| Crystal | Space group | System | Functional | Remark | Result |
|---|---|---|---|---|---|
| Cs3Rb3Au2Br4 | C2/m | - | r2SCAN | - | orientationally averaged electronic relative permittivity ε_r,∞ 2.787; orientationally averaged refractive index in the long-wavelength limit 1.669 |
| K₂SnZn₂Te₄ | C2/m | - | PBEsol | doubtful | orientationally averaged electronic relative permittivity ε_r,∞ 8.956; orientationally averaged refractive index in the long-wavelength limit 2.993 |
| Ga₂Y₃N₅ | R3m | - | PBEsol | doubtful | orientationally averaged electronic relative permittivity ε_r,∞ 7.478; orientationally averaged refractive index in the long-wavelength limit 2.735 |
| La₂SeSO₆Cl₂ | Pm | - | PBEsol | - | orientationally averaged electronic relative permittivity ε_r,∞ 3.045; orientationally averaged refractive index in the long-wavelength limit 1.745 |
| LaAuS₂ | C2/m | - | r²SCAN+D4 | - | orientationally averaged electronic relative permittivity ε_r,∞ 5.837; orientationally averaged refractive index in the long-wavelength limit 2.416 |
| Ag₂SiSe₃ | P2₁/c | - | PBEsol | doubtful | orientationally averaged electronic relative permittivity ε_r,∞ 9.131; orientationally averaged refractive index in the long-wavelength limit 3.022 |
| YGa₃N₄ | Pmm2 | - | PBEsol | doubtful: two programs disagree under PBEsol | orientationally averaged electronic relative permittivity ε_r,∞ 6.763; orientationally averaged refractive index in the long-wavelength limit 2.601 |
| YCO₃F | P6̄2m | - | r²SCAN+D3(BJ)-ATM | - | orientationally averaged electronic relative permittivity ε_r,∞ 3.074; orientationally averaged refractive index in the long-wavelength limit 1.753; linear birefringence (e-ray index minus o-ray index) 0.110 |
| Cs₄H₄TeSSe₂ | Cm | - | PBEsol | - | orientationally averaged electronic relative permittivity ε_r,∞ 3.257; orientationally averaged refractive index in the long-wavelength limit 1.805 |
| BiAlF₆ | R3̄ | in the BiGaF₆ lattice | GAM | - | orientationally averaged electronic relative permittivity ε_r,∞ 2.377; orientationally averaged refractive index in the long-wavelength limit 1.542; linear birefringence (e-ray index minus o-ray index) 0.019 |
| CsCaBr₂Cl | Cmmm | - | r2SCAN | - | orientationally averaged electronic relative permittivity ε_r,∞ 2.800; orientationally averaged refractive index in the long-wavelength limit 1.673 |
| CdHgS₂ | Pmc2₁ | - | SOGGA11 | doubtful | orientationally averaged electronic relative permittivity ε_r,∞ 6.072; orientationally averaged refractive index in the long-wavelength limit 2.464 |